{"formula": "H-Ge(111) surface with each top Ge atom singly terminated", "case": "etch step (*Ge)GeH2(OH) + HF(g) → *GeH + GeH2F(OH)(g) (HF breaking the last Ge-Ge back bond), in-plane cell area of 1.25 nm²", "xc": "transition-state theory on HSE06-D3(BJ)//r²SCAN+rVV10", "remark": "r2SCAN+rVV10 missed its lab check on barriers", "log10 reaction rate (s⁻¹ per free site, from gas, 1 Torr, 25 °C)": -23.6, "log10 reaction rate (s⁻¹ per free site, from gas, 1 Torr, 250 °C)": -12.3, "log10 reaction rate (s⁻¹ per free site, from gas, 1 Torr, 600 °C)": -6.1, "log10 of the rate constant in s⁻¹ for passage from the adsorbed state through the TS at 25 °C": -21.9, "log10 of the rate constant in s⁻¹ for passage from the adsorbed state through the TS at 250 °C": -7.2, "log10 of the rate constant in s⁻¹ for passage from the adsorbed state through the TS at 600 °C": 0.6}
{"formula": "the gas-phase dissociative ionization e⁻ + BMe3(NHMe2) → BMe3 + HNMe2⁺ + 2 e⁻", "xc": "r²SCAN-D4//ωB97X-D3(BJ)", "remark": "not checked against measurements", "reaction threshold energy from thermochemistry at 0 K [eV]": 8.65}
{"formula": "reaction Ni(CO)4* → Ni(CO)3* + CO* on Ni-terminated δ-Ni2Si(100) (axes b < a < c) precovered with 22.9 Ni per nm²", "case": "A = 1.05 nm²", "xc": "rev-vdW-DF2", "remark": "this method missed its lab check on clean surfaces' barriers; it may split as it lands", "activation barrier relative to the adsorbed reactant [eV]": 0.00}
{"formula": "amorphous indium-gallium oxide (1:2 In:Ga)", "case": "Ga atom (bonded to 4 O; to 5 O without the defect; 2.27 Å from the defect) at an O vacancy (charge +2; the missing O was bonded to 1 In and 3 Ga; nearest metals Ga at 1.8 Å, Ga at 2.3 Å, In at 2.8 Å, Ga at 3.2 Å and Ga at 3.5 Å)", "xc": "r²SCAN", "remark": "such values missed their lab check; a learned potential made the glass; the sign means little, as η is near 1", "C_Q(⁷¹Ga) [MHz]": 23.9, "quadrupolar asymmetry parameter ηQ": 0.97}
{"formula": "monoclinic zirconium dioxide", "case": "As dopant on an O site (As_O), at the O site with 3 Zr neighbors (average distance 2.09 Å), spin moment 0 μB in the +7 charge state and 1 μB in the +6 charge state", "xc": "HISS", "remark": "it has rearranged away from the named sites; one charge is never the lowest (negative U); an unsure charge correction", "configuration coordinate displacement ΔQ for the +7/+6 transition [amu^½ Å]": 5.84, "peak atomic displacement for the +7/+6 charge-state pair [angstrom]": 0.63}
{"formula": "a P vacancy near the interface of pseudomorphic In0.5Ga0.5As on InP(001)", "case": "2.3 Å into the InP from interface 1, at a site bonded to 4 In", "xc": "HSE", "remark": "one site in one model", "net spin polarization N↑ − N↓ in charge state +1 [μ_B]": 0.00, "shortest distance between In atoms on opposite sides of the vacancy, charge state +1 [angstrom]": 3.23}
{"formula": "amorphous In₂O₃ (a-In₂O₃)", "case": "O atom (bonded to 3 In; 3.60 Å from the defect) at interstitial H (charge +1; as a hydroxyl; nearest metals In at 2.4 Å, In at 2.7 Å, In at 2.8 Å, In at 2.9 Å and In at 3.7 Å)", "xc": "LAK on r²SCAN geometries", "remark": "such values missed their lab check; a learned potential made the glass", "C_Q(¹⁷O) [MHz]": 5.88}
{"formula": "zircon (ZrSiO₄)", "case": "P–Al defect pair (P_Si–Al_Si), charge +1, spin 1/2, about Cs symmetry, nucleus: Si with 4 O at 1.62 to 1.63 Å, 3.54 Å from the atom with the most spin, mean of 2 alike", "xc": "PBEsol on HSE06 geometries", "N↑ − N↓ in the atom's Voronoi cell [electrons]": -0.001}
{"formula": "clean Si(001)-2×1, calculated in a cell of four dimers", "case": "neutral Te atom on Si's site, surface supercell of 1.18 nm²", "xc": "rev-vdW-DF2//r²SCAN+rVV10", "remark": "r2SCAN+rVV10 missed its lab check; includes a rearrangement of the surface", "E(top layer) − E(layer 9) [eV]": -3.26, "layer-9-to-layer-3 segregation energy, beneath-dimer-row position, negative values favour segregation [eV]": -0.71, "segregation energy from layer 9 to layer 4 (beneath a dimer row), negative if favorable [eV]": -1.29}
{"formula": "clean m-HfO₂(001)", "case": "surface Hf atom (bonded to 4 O, and to O and C of the adsorbate; 0.7 Å below the adsorbate-free surface's top heavy atom) beside reacted AlMe2(OiPr) (split into C4H10AlO (on Hf and O) and CH3 (on Hf)), adsorption density 0.95 nm⁻²", "xc": "PBEsol ΔSCF on r²SCAN+rVV10 geometries", "remark": "its lab check passed, but had no case like this; the surface is metastable, as it has a lower form; other products may be lower; less sure for a transition metal in a compound", "ΔEB(Hf 4f7/2) relative to the substrate line [eV]": 0.06}
{"formula": "α-cristobalite SiO2(101) with 4.9 F per nm², then modified (O replaced by 2 F: 3.7 per nm²)", "case": "recoil ejection of SiF3 from the surface, kick along the outward normal to the group SiF3 as a whole, which has 1 Si-O bond to the surface and whose Si lies 1.02 Å below the highest atom, 1.63 nm² cell at 0 K, one trajectory after a recoil of 10.96 eV, the departing fragment being the kicked atoms with any ligands that hung on them, less any that have broken away", "xc": "r²SCAN molecular dynamics", "F_restore on the departing fragment, t = 12.14 fs [eV/Å]": 5.66, "F_restore on the departing fragment, t = 23.99 fs [eV/Å]": 5.95, "F_restore on the departing fragment, t = 40.5 fs [eV/Å]": 6.21, "F_restore on the departing fragment, t = 67.09 fs [eV/Å]": 0.30, "F_restore on the departing fragment, t = 105.9 fs [eV/Å]": -0.17, "F_restore on the departing fragment, t = 144.9 fs [eV/Å]": 1.97}
{"formula": "trimolybdenum silicide (Mo₃Si)", "sg": "Pm3̄n, no. 223", "case": "Ir solute, element-rich limits at μi = μi(pure element) or where a vacancy formation energy reaches zero, other compounds neglected", "xc": "r²SCAN", "remark": "not checked against measurements", "Mo-rich equilibrium activation enthalpy of interstitial diffusion, with its most stable site as the zero of energy [eV]": 7.49, "Si-rich equilibrium activation enthalpy of interstitial diffusion, with its most stable site as the zero of energy [eV]": 6.86}
{"formula": "iridium interstitial in amorphous GeO₂", "case": "charge state +3, ground-state site in each structural model, averaged over models", "xc": "r²SCAN", "remark": "this method missed its lab check; a learned potential made the glass", "nearest-neighbor distance of Ir [angstrom]": 1.91}
{"formula": "wurtzite CdS", "sg": "P63mc", "case": "Pb on Cd's site", "xc": "r²SCAN+rVV10", "unpaired-electron count n_unp at a net charge of +2": 0.0, "unpaired-electron count n_unp at a net charge of +1": 1, "unpaired-electron count n_unp at a net charge of 0": 0.0, "local magnetic moment on the Pb atom in charge state +1, within its PAW sphere [μ_B]": 0.12}
{"formula": "silicon (Si)", "case": "Ni–Sn defect pair (Niᵢ–Sn_Si), charge +1, spin 1/2, about Cs symmetry, nucleus: Sn with 4 Si at 2.51 to 2.66 Å and 1 Ni at 2.52 Å, part of the defect, 2.52 Å from the atom with the most spin", "xc": "DD-PBE0 on HSE06 geometries", "remark": "sensitive to the k-mesh", "N↑ − N↓ in the atom's Voronoi cell [electrons]": 0.075}
{"formula": "WSi2", "sg": "I4/mmm", "case": "P trapped at a vacancy of W, P next to 7 Si and 1 W, including the vacancy's formation, P taken from PH3 with release of H2, removed W referred to the pure element", "xc": "RPBE on rescaled r²SCAN geometries", "remark": "not checked against measurements; vacancy energies converge slowly with the cell's size in this crystal", "solution energy without ZPE correction [eV]": 4.88, "zero-point-corrected dissolution energy (zero-point term from r²SCAN) [eV]": 4.71}
{"formula": "SiH₃⁻ + NbF₄ fragmentation channel in DEA to gaseous Nb(SiH₃)F₄", "xc": "CCSD(T)//ωB97X-D3(BJ)", "remark": "not checked against measurements", "reaction threshold energy from thermochemistry at 0 K [eV]": 0.44}
{"formula": "wurtzite AlN with Mg on 12.5% of the cation sites and Zr on 12.5% of the cation sites, with the dopants filling whole columns along c", "case": "stress-free, Al36Mg6Zr6N48 cell, uniform polarization reversal through the layered hexagonal structure", "xc": "GGA-PBEsol", "remark": "not checked against measurements", "ferroelectric switching barrier [meV per formula unit]": 120.0, "end-point energy difference of the switching path (final minus initial) at fixed dopant arrangement [meV per formula unit]": 4.1, "Ps along c (ΔP/2) [μC/cm2]": 113.7}
{"formula": "Ag(111) clean surface", "case": "reaction TiCl4 → TiCl3* + Cl* (dissociative adsorption), surface supercell of 1.15 nm²", "xc": "RPBE//r²SCAN+rVV10", "remark": "r2SCAN+rVV10 missed its lab check on barriers; a structure isn't fully relaxed", "activation energy with respect to the adsorbed reactant [eV]": 0.79, "transition-state energy relative to the separated reactants [eV]": 1.32, "barrier for the reverse reaction [eV]": 0.14, "energetic span δE, max(Ej − Ei) with state j after state i [eV]": 1.32}
{"formula": "Ru(hfac)2(CO)2 adsorbed on Ru(0001) precovered with 3.8 CO per nm²", "case": "1.59 nm² cell, hfac: hexafluoroacetylacetonate", "xc": "optB88-vdW//rev-vdW-DF2", "remark": "the same calculation in rev-vdW-DF2 missed its lab check on clean surfaces", "chemisorption or physisorption energy (negative if bound) [eV]": -3.03, "ΔE_ads relative to the clean surface (positive = weaker adsorption) [eV]": 0.45}
{"formula": "amorphous gallium-zinc oxide (2:1 Ga:Zn)", "case": "O atom (bonded to 1 Ga and 2 Zn at 1.86 to 2.00 Å), quenched sample no. 7, free of defects", "xc": "HSE06 on r²SCAN geometries", "remark": "such values missed their lab check; a learned potential made the glass", "C_Q(¹⁷O) [MHz]": -3.53}
{"formula": "α-aluminum oxide", "case": "W interstitial defect (Wᵢ), total magnetic moment 0 μB for q = +6 and 1 μB for q = +5, metastable configuration at q = +5", "xc": "r²SCAN", "remark": "the same atoms are lower as another defect; one charge is never the lowest (negative U); an unsure charge correction; one charge would lose its carrier to a band; this method missed its lab check", "trap level Et − Ev (6+/5+) [eV]": -0.46, "trap depth Ec − Et (6+/5+) [eV]": 7.61}
{"formula": "magnesium- and zirconium-codoped wurtzite AlN, with 8.33% and 8.33% of cation sites occupied, respectively", "case": "(0001) film with εxx = εyy = -2% in the film plane, one Al₄₀Mg₄Zr₄N₄₈ SQS supercell, all dipoles reversed together via the layered hexagonal structure", "xc": "r²SCAN+rVV10", "volume per cation at the transition state [Å3]": 19.37, "c/a ratio at the saddle point": 1.486, "calculated VBM–CBM gap (at the transition state) [eV]": 2.10}
{"formula": "bare W(110)", "case": "band of the bend of NH bonded to C and two W (mixed with the bend of CH bonded to two C and W; the higher in wavenumber of 2 such; 2 modes per cell) at the reacting site after the step aniline → NHPh* + H* (aniline dissociates at a bond to H), 1.1 nm² cell", "xc": "rev-vdW-DF2", "remark": "such values missed their lab check in r2SCAN+rVV10; the product may have lower forms", "intensity-weighted band centre (harmonic) [1/cm]": 1180}